We ran DD-PBE0 on HSE06 geometries on a mercury-on-titanium substitution in rutile O2Ti (charge -1, spin 1/2, about Ci symmetry, nucleus: Hg with 6 O at 2.11 to 2.31 Å, part of the defect and with the most spin) (remark: this charge is never the stable one; the isotropic part lacks core polarization) and found that its ¹⁹⁹Hg isotropic hyperfine coupling constant A_iso is -1086 MHz and its anisotropic ¹⁹⁹Hg hyperfine constant b (A∥ = a + 2b) is -125 MHz.